Computed values

Task: estimate the revPBE result for a neutral Se vacancy (next to 1 Al and 3 Co) in Co4AlLiSe8 (F-43m) (28-atom supercell, elemental reference states) (remark: doubtful: it includes the strain energy of another functional's geometry).
Answer: defect formation energy 2.36 eV